Computed values

According to r2SCAN meta-GGA, the Li2HgZnGa2S6 (110) surface (space group C2) has a surface energy γ of 0.51 J m-2. According to r2SCAN meta-GGA, the TlBa4InTa2O12 (001) surface (space group I41/a) has a surface energy γ of 1.11 J m-2. According to r2SCAN meta-GGA, the ZrMnGe (11-20) surface (space group P-62m) has a surface energy γ of 1.95 J m-2. According to r2SCAN+rVV10, the KLa2AsSe2 (0001) surface (space group P-3m1) has a surface energy γ of 0.56 J m-2. According to r2SCAN meta-GGA, the B2 YIr (111) surface (space group Pm-3m) has a surface energy γ of 1.66 J m-2. According to r2SCAN meta-GGA, the spinel CuInSnS4 (110) surface (space group Imma) has a surface energy γ of 0.39 J m-2. According to r2SCAN meta-GGA, the (011) surface of Ga(OH)F2 (space group Pnma) (remark: perhaps lowered by a distortion) has a surface energy γ of 0.68 J m-2. At the r2SCAN meta-GGA level, the NbMo2O6 (110) surface (space group P42/mnm) shows a surface energy γ of 1.07 J m-2. According to r2SCAN meta-GGA, the (111) surface of Ta2OsIr4Pd (space group P4/mmm) has a surface energy γ of 3.02 J m-2. According to r2SCAN+U+rVV10, the CuSiO3 (100) surface (space group P2/m) has a surface energy γ of 0.25 J m-2. At the r2SCAN meta-GGA level, the Ti2MoAl (001) surface (space group Pmma) shows a surface energy γ of 1.78 J m-2. According to r2SCAN meta-GGA, the HfGe7O16 (10-1) surface (space group P2) has a surface energy γ of 1.12 J m-2. According to r2SCAN+rVV10, the Pt2SbP7F24 (10-11) surface (space group R3m) has a surface energy γ of 0.12 J m-2. At the r2SCAN meta-GGA level, the Nb10ZnAl4 (10-2) surface (space group P2/m) shows a surface energy γ of 2.38 J m-2. According to r2SCAN meta-GGA, the (10-11) surface of K6BaTh6F30 (space group R-3) has a surface energy γ of 0.55 J m-2. At the r2SCAN meta-GGA level, the La3Mo2N6 (103) surface (space group I4/mmm) shows a surface energy γ of 1.30 J m-2.